First-principles data

r²SCAN predicts that AuCo2Hf3 (space group P4/mmm) has a ρλ along the worst axis of 84.8 ×10⁻¹⁶ Ω m².